Computed values

According to DFT (r2SCAN), rhombohedral BaIrNiGa (R3m) (remark: doubtful) has a phonon-limited in-plane resistivity ρab at room temperature of 63.23 μΩ cm, a ρph(300 K) along c of 405.1 μΩ cm, an EPC constant λ of 0.355 and a conduction-electron mean free path at room temperature of 3.744 nm.
According to DFT (r2SCAN), rhombohedral SrZn3 (R-3m) has a phonon-limited in-plane resistivity ρab at room temperature of 12.71 μΩ cm, a ρph(300 K) along c of 57.78 μΩ cm, an EPC constant λ of 0.564 and a conduction-electron mean free path at room temperature of 7.671 nm.
At the DFT (PBEsol) level, tetragonal MgZr6Al (P4/mmm) (remark: doubtful) shows a phonon-limited in-plane resistivity ρab at room temperature of 65.97 μΩ cm, a ρph(300 K) along c of 82.34 μΩ cm, an EPC constant λ of 0.553 and a conduction-electron mean free path at room temperature of 2.852 nm.
According to DFT (r2SCAN), tetragonal Hf2NiAu (P4mm) has a phonon-limited in-plane resistivity ρab at room temperature of 20.36 μΩ cm, a ρph(300 K) along c of 24.69 μΩ cm, an EPC constant λ of 0.319 and a conduction-electron mean free path at room temperature of 6.475 nm.
According to DFT (PBEsol), rhombohedral LaPtNiSi (R3m) (keeping the LaPtNiAl lattice) has a phonon-limited in-plane resistivity ρab at room temperature of 14.40 μΩ cm, a ρph(300 K) along c of 46.36 μΩ cm, an EPC constant λ of 0.415 and a conduction-electron mean free path at room temperature of 6.823 nm.
At the DFT (PBEsol) level, tetragonal SrAgGaN (P4/nmm) (keeping the SrCuGaN lattice) shows a phonon-limited in-plane resistivity ρab at room temperature of 15.45 μΩ cm, a ρph(300 K) along c of 81.88 μΩ cm, an EPC constant λ of 0.348 and a conduction-electron mean free path at room temperature of 12.76 nm.
At the DFT (r2SCAN) level, hexagonal Ni3AuSn2 (P6/mmm) shows a phonon-limited in-plane resistivity ρab at room temperature of 15.10 μΩ cm, a ρph(300 K) along c of 5.571 μΩ cm, an EPC constant λ of 0.168 and a conduction-electron mean free path at room temperature of 16.98 nm.
At the DFT (PBEsol) level, hexagonal close-packed zirconium shows a phonon-limited in-plane resistivity ρab at room temperature of 54.10 μΩ cm, a ρph(300 K) along c of 43.85 μΩ cm, an EPC constant λ of 0.737 and a conduction-electron mean free path at room temperature of 3.042 nm. In experiments on Zr (P63/mmc), the resistivity is 40 μΩ cm (α hcp) and the electron–phonon coupling constant is 0.41 (hcp, by McMillan's formula, Coulomb pseudopotential taken as 0.13).
At the DFT (PBEsol) level, tetragonal BaSr2Ca3 (P4/mmm) (remark: doubtful) shows a phonon-limited in-plane resistivity ρab at room temperature of 82.14 μΩ cm, a ρph(300 K) along c of 98.73 μΩ cm, an EPC constant λ of 0.314 and a conduction-electron mean free path at room temperature of 4.882 nm.
According to DFT (PBEsol), Nb3CN2 (P-62m) (remark: doubtful: two programs disagree under PBEsol) has a phonon-limited in-plane resistivity ρab at room temperature of 22.91 μΩ cm.
According to DFT (PBEsol), trigonal Ti2S (P-3m1) has a phonon-limited in-plane resistivity ρab at room temperature of 52.08 μΩ cm, a ρph(300 K) along c of 36.85 μΩ cm, an EPC constant λ of 0.217 and a conduction-electron mean free path at room temperature of 6.651 nm. In experiments on Ti2S (Pnnm), the resistivity is 300 μΩ cm (293 K).
At the DFT (r2SCAN) level, tetragonal CaRhGeSi2 (I4mm) (keeping the SrRhGeSi2 lattice) shows a phonon-limited in-plane resistivity ρab at room temperature of 48.35 μΩ cm, a ρph(300 K) along c of 41.11 μΩ cm, an EPC constant λ of 0.736 and a conduction-electron mean free path at room temperature of 4.372 nm.
According to DFT (r2SCAN), titanium(III) nitride (ε_biax = +2.4% in the (111) plane) has a phonon-limited in-plane resistivity ρab at room temperature of 20.77 μΩ cm, a ρph(300 K) along c of 19.18 μΩ cm, an EPC constant λ of 0.840 and a conduction-electron mean free path at room temperature of 3.186 nm. In experiments on unstrained TiN (Fm-3m), the resistivity is 22 μΩ cm (298 K) and the resistivity is 25 μΩ cm (bulk).
At the DFT (r2SCAN) level, tetragonal MgNbPd6 (P4/mmm) shows a phonon-limited in-plane resistivity ρab at room temperature of 12.52 μΩ cm, a ρph(300 K) along c of 34.62 μΩ cm, an EPC constant λ of 0.186 and a conduction-electron mean free path at room temperature of 20.07 nm.
According to DFT (r2SCAN), tetragonal CaTiIr (P4/nmm) has a phonon-limited in-plane resistivity ρab at room temperature of 72.55 μΩ cm, a ρph(300 K) along c of 214.8 μΩ cm, an EPC constant λ of 0.732 and a conduction-electron mean free path at room temperature of 1.856 nm.
According to DFT (r2SCAN), tetragonal HfTi3P2 (I4mm) has a phonon-limited in-plane resistivity ρab at room temperature of 15.94 μΩ cm, a ρph(300 K) along c of 54.18 μΩ cm, an EPC constant λ of 0.247 and a conduction-electron mean free path at room temperature of 8.073 nm.
According to DFT (r2SCAN), tetragonal TiNbMoGa (P4mm) has a phonon-limited in-plane resistivity ρab at room temperature of 32.78 μΩ cm, a ρph(300 K) along c of 34.21 μΩ cm, an EPC constant λ of 0.291 and a conduction-electron mean free path at room temperature of 7.864 nm.
According to DFT (r2SCAN), hexagonal Nb2W3C2N3 (P-6m2) has a phonon-limited in-plane resistivity ρab at room temperature of 43.55 μΩ cm, an EPC constant λ of 0.356 and a conduction-electron mean free path at room temperature of 5.404 nm.
According to DFT (r2SCAN), hexagonal ScZrCu2Ga2 (P-6m2) has a phonon-limited in-plane resistivity ρab at room temperature of 89.80 μΩ cm, a ρph(300 K) along c of 88.04 μΩ cm, an EPC constant λ of 0.811 and a conduction-electron mean free path at room temperature of 2.513 nm.
At the DFT (r2SCAN) level, Ti4InAlC2 (P-6m2) shows a phonon-limited in-plane resistivity ρab at room temperature of 8.640 μΩ cm, a ρph(300 K) along c of 46.61 μΩ cm, an EPC constant λ of 0.146 and a conduction-electron mean free path at room temperature of 16.82 nm.
At the DFT (r2SCAN) level, trigonal ZrHfAlC (P-3m1) (keeping the ZrNbAlC lattice) shows a phonon-limited in-plane resistivity ρab at room temperature of 12.63 μΩ cm, a ρph(300 K) along c of 51.30 μΩ cm and a conduction-electron mean free path at room temperature of 10.36 nm.
According to DFT (r2SCAN), tetragonal Nb2NiAl8 (P4/mmm) has a phonon-limited in-plane resistivity ρab at room temperature of 36.83 μΩ cm, a ρph(300 K) along c of 43.89 μΩ cm, an EPC constant λ of 0.690 and a conduction-electron mean free path at room temperature of 4.062 nm.
At the DFT (PBEsol) level, tetragonal MoGaSb (I4mm) (remark: doubtful) shows a phonon-limited in-plane resistivity ρab at room temperature of 43.57 μΩ cm, a ρph(300 K) along c of 35.76 μΩ cm, an EPC constant λ of 0.127 and a conduction-electron mean free path at room temperature of 15.98 nm.
At the DFT (r2SCAN) level, tetragonal BaAg2InSn (I-4m2) shows a phonon-limited in-plane resistivity ρab at room temperature of 20.83 μΩ cm, a ρph(300 K) along c of 49.79 μΩ cm, an EPC constant λ of 0.588 and a conduction-electron mean free path at room temperature of 5.811 nm.
At the DFT (r2SCAN) level, tetragonal Y2ScInO (P4/mmm) shows a phonon-limited in-plane resistivity ρab at room temperature of 60.02 μΩ cm, a ρph(300 K) along c of 59.90 μΩ cm, an EPC constant λ of 0.932 and a conduction-electron mean free path at room temperature of 2.951 nm.
At the DFT (r2SCAN) level, tetragonal PtAu2Cu4 (I4/mmm) shows a phonon-limited in-plane resistivity ρab at room temperature of 6.377 μΩ cm, a ρph(300 K) along c of 5.462 μΩ cm, an EPC constant λ of 0.179 and a conduction-electron mean free path at room temperature of 22.07 nm.
At the DFT (r2SCAN) level, WPtRu (P4/nmm) (remark: doubtful) shows a phonon-limited in-plane resistivity ρab at room temperature of 9.006 μΩ cm.
At the DFT (PBEsol) level, V3W (P4/mmm) shows a phonon-limited in-plane resistivity ρab at room temperature of 14.76 μΩ cm, a ρph(300 K) along c of 14.20 μΩ cm, an EPC constant λ of 0.805 and a conduction-electron mean free path at room temperature of 3.483 nm.
According to DFT (r2SCAN), trigonal HfTaGaC (P-3m1) has a phonon-limited in-plane resistivity ρab at room temperature of 31.97 μΩ cm, a ρph(300 K) along c of 44.66 μΩ cm, an EPC constant λ of 0.375 and a conduction-electron mean free path at room temperature of 7.225 nm.
At the DFT (r2SCAN) level, RuIr2Si2 (P-3m1) shows a phonon-limited in-plane resistivity ρab at room temperature of 10.02 μΩ cm, a ρph(300 K) along c of 16.89 μΩ cm, an EPC constant λ of 0.372 and a conduction-electron mean free path at room temperature of 9.089 nm.
At the DFT (r2SCAN) level, tetragonal LaRuGe3 (I4mm) shows a phonon-limited in-plane resistivity ρab at room temperature of 34.52 μΩ cm, a ρph(300 K) along c of 19.99 μΩ cm, an EPC constant λ of 0.374 and a conduction-electron mean free path at room temperature of 7.203 nm.
According to DFT (r2SCAN), RuPt2 (I4/mmm) has a phonon-limited in-plane resistivity ρab at room temperature of 9.888 μΩ cm, a ρph(300 K) along c of 14.84 μΩ cm, an EPC constant λ of 0.501 and a conduction-electron mean free path at room temperature of 4.949 nm.